- BaSiF6(10-10) [R-3m] covered by Ni2Si(100) [Pnma]: r2SCAN+rVV10 (remark: this method failed a lab check: work of separation) work of separation 0.472 J/m²
- P6/mmm ZrB2(10-11) on F-43m AlSb(110): r2SCAN+rVV10 (remark: this method failed a lab check: work of separation) work of separation 1.73 J/m²
- LiPb(11-20) [R-3m]/MgO(100) [Fm-3m] stack: r2SCAN+rVV10 with HSE06 band edges (remark: this method failed a lab check: a barrier's change between two metals on one substrate) electron barrier 2.88 eV, hole barrier 3.82 eV
- La3Ta2N6 (I4/mmm): r2SCAN meta-GGA magnetic moment 0.00 μB/atom
- alpha-cristobalite SiO2 (P41212): r2SCAN meta-GGA formation energy -3.02 eV/atom [measured: formation enthalpy -909 kJ/mol (α-cristobalite, 298 K)]
- Al(111)–YAlO3(001) interface: r2SCAN+rVV10 with HSE06 band edges electron barrier 2.82 eV
- Ia-3 Sc2O3(100) on Fm-3m BaS(100): r2SCAN+rVV10 work of separation 1.19 J/m², shortest distance across 2.46 Å, interface dipole -0.272 eV
- Xe(100) [Fm-3m] covered by Ti8C5(01-12) [R-3m]: r2SCAN+rVV10 shortest distance across 3.22 Å, interface dipole 1.09 eV
- film of CdS(110) [F-43m] on Ca3WO6(10-1) [P21/c]: r2SCAN+rVV10 with HSE06 band edges valence offset (film less substrate) 1.29 eV, conduction offset (film less substrate) -1.22 eV
- film of MoS2(0001) [P63/mmc] on Li2O(111) [Fm-3m]: r2SCAN+rVV10 with HSE06 band edges valence offset (film less substrate) -0.0754 eV, conduction offset (film less substrate) -5.30 eV
- P63mc CdSe(0001)A on R-3m GeSb2Te4(0001), fit 2: r2SCAN+rVV10 work of separation 0.359 J/m², shortest distance across 3.21 Å, interface dipole 0.447 eV
- P4/mmm MnPd(001) on Fm-3m CaS(100): r2SCAN+rVV10 shortest distance across 2.80 Å, interface dipole 1.59 eV
- InGaAs2(100) [P-4m2] [zincblende (110)] covered by PbF2(110) [Fm-3m]: r2SCAN+rVV10 work of separation 0.819 J/m², shortest distance across 1.90 Å, interface dipole -1.45 eV
- V4ZnAl intermetallic (P4/mmm, No. 123): r2SCAN meta-GGA largest atomic moment 1.24 μB, magnetisation 0.00 T, size of the spin polarisation at Fermi level 0.00 %, lead of parallel spins over the best other order -18 meV per magnetic atom
- P-3m1 Sc2C(0001) on P-6c2 BaTiSi3O9(0001): r2SCAN+rVV10 with HSE06 band edges (remark: this method failed a lab check: a barrier's change between two metals on one substrate) electron barrier 0.567 eV, hole barrier 4.50 eV
- ScAuSn(100) [F-43m] covered by BaS(100) [Fm-3m]: r2SCAN+rVV10 work of separation 1.08 J/m², shortest distance across 2.82 Å, interface dipole -2.23 eV
- film of WSe2(0001) [P63/mmc] on Tm2O2S(0001) [P-3m1]: r2SCAN+rVV10 with HSE06 band edges (remark: 4f levels left out) valence offset (film less substrate) 0.809 eV, conduction offset (film less substrate) -1.91 eV
- Si2N2O(110) [Cmc21] covered by MgSiN2(010) [Pna21]: r2SCAN+rVV10 work of separation 4.22 J/m², shortest distance across 1.68 Å, interface dipole -0.159 eV
- yttrium indium arsenide (Y2InAs2) (P4/nmm, No. 129): r2SCAN meta-GGA magnetic moment 0.00 μB/atom
- Au2O3(110) [Fdd2] covered by NaCl(110) [Fm-3m]: r2SCAN+rVV10 shortest distance across 2.26 Å
- film of Y2GeO5(20-1) [C2/c] on ZnS(110) [F-43m]: r2SCAN+rVV10 with HSE06 band edges valence offset (film less substrate) -1.47 eV, conduction offset (film less substrate) 0.992 eV
- YB2C4 (Cmcm, No. 63), partner: sapphire(0001): r2SCAN meta-GGA work of adhesion to sapphire(0001) by r2SCAN 2.30 J/m²
- Mo2N(001) [I41/amd]/SrSnO3(010) [Pnma] stack: r2SCAN+rVV10 with HSE06 band edges (remark: this method failed a lab check: a barrier's change between two metals on one substrate) electron barrier 0.302 eV, hole barrier 3.27 eV
- rhombohedral BaCN2: r2SCAN+rVV10 work of adhesion to Ag(111) by r2SCAN+rVV10 0.64 J/m², energy of the interface with Ag(111) by r2SCAN+rVV10 0.84 J/m², wetting ratio with Ag(111) by r2SCAN+rVV10 0.27